TiZn2Si in P4/mmm (+2% biaxial strain in the (001) plane, other dimensions held) was studied in HSE06 (remark: without LO-TO splitting), where its highest optical phonon frequency at Γ equals 299 cm^-1.
FeCo2Ga in Fm-3m (under biaxial strain of +0.8% in the (001) plane) was studied in HSE03, where its lowest zone-center optical phonon frequency (negative if imaginary) equals 185.4 cm^-1.
NbZr2S3Te3 in Cm was studied in vdW-DF3-opt1, where its enthalpy of formation equals -1.12 eV atom⁻¹.
SrCu2Te2 in I4/mmm (uniaxially strained by +1.2% along [100]) was studied in r2SCAN, where its E(ε) − E(0) equals 0.996 meV/atom and its applied uniaxial stress (σ > 0 for tension) equals 1.082 GPa.
Within PBEsol, In2Ga5As7 in I-4m2 is found to have a bulk modulus B of 64 GPa.
ZrSc3In2Al2 in I4mm was studied in HSE06, where its polycrystalline longitudinal sound velocity equals 5.526 km/s, its transverse wave speed cT in a polycrystalline solid equals 3.279 km/s and its Debye characteristic temperature from elastic data equals 393.5 K.
Within HSE06, RbOsF6 in R-3m (remark: doubtful: two programs disagree under PBEsol) is found to have an avg. NN distance at the Rb site (12 neighbors) of 3.130 Å.
Within PBEsol, MgZn2S3 in I-4m2 (at 1 GPa) is found to have a theoretical smallest direct gap of 2.450 eV.
Within PBEsol, CaZnP in C2/m (uniaxially strained by +3% along [010]) is found to have a lowest zone-center optical phonon frequency (negative if imaginary) of 123.1 cm^-1.
ordered CsSnBr0.5Cl2.5 in Cm was studied in HSE06, where its theoretical electronic band gap equals 3.38 eV.
W2VC2Si in Cm was studied in PBEsol, where its avg. NN distance at the V site (6 neighbors) equals 2.311 Å.
Ta2NbSi in Ama2 (under biaxial strain of -1% in the (010) plane) was studied in PBEsol, where its density of states within about 0.2 eV of the Fermi energy equals 1.095 states/eV per atom, its E(ε) − E(0) equals 3.325 meV/atom and its average of the two in-plane principal stresses (tension taken as positive) equals -3.415 GPa.
In7P2As3Sb2 in R3m was studied in PET-OMat-S (machine-learned potential), where its elastic modulus C44 equals 19.71 GPa, its ν (Hill average) equals 0.288, its theoretical Vickers hardness (Hv, empirical model) equals 3.375 GPa, its polycrystalline longitudinal sound velocity equals 3.811 km/s, its transverse wave speed cT in a polycrystalline solid equals 2.080 km/s and its Debye characteristic temperature from elastic data equals 220.7 K.
In3Ga2AsP4 in R3m was studied in r2SCAN (remark: without LO-TO splitting), where its highest optical phonon frequency at Γ equals 366 cm^-1.
TaSi in Cmcm was studied in MS-B86bl (remark: doubtful), where its average vF equals 5.635 10⁵ m/s.
Within B3LYP, ordered CaSn0.5Ge0.5Se2 in P2/m is found to have a volume per atom of 27.2 Å³ per atom.
Within MACE-MPA-0 (machine-learned potential), Sr4MgAg in P4/mmm is found to have a lowest zone-center optical phonon frequency (negative if imaginary) of 37.21 cm^-1.
LuScIn2N4 in P2/m was studied in r2SCAN, where its lowest zone-center optical phonon frequency (negative if imaginary) equals 98.93 cm^-1, its orientation-averaged phonon thermal conductivity at room temperature equals 10.95 W/mK and its isotopically pure lattice thermal conductivity κ_pure at room temperature, averaged over x, y and z equals 10.96 W/mK.
ordered PbGe0.5Sn0.5 in P3m1 (under biaxial strain of -0.8% in the (0001) plane) was studied in PET-OMat-S (machine-learned potential), where its volume per atom equals 36.4 Å³ per atom.
Within HSE06, Ta2GaSi in R3m is found to have a volume per atom of 17.3 Å³ per atom.
HfZr2VN4 in Pmmm was studied in HSE06, where its net magnetic moment μ equals 0.27 μB per atom.
GeS2 in Fdd2 (+4.5% shear strain between [001] and [010]) was studied in r2SCAN, where its E(ε) − E(0) equals 1.139 meV/atom and its shearing stress equals 0.274 GPa.
Within PBEsol, InGa4As4Bi in Imm2 is found to have a theoretical electronic band gap of 0.00 eV.
Within r2SCAN+D3(BJ), CdSnGeZnO4 in Pm (remark: doubtful) is found to have an εs of 18.6.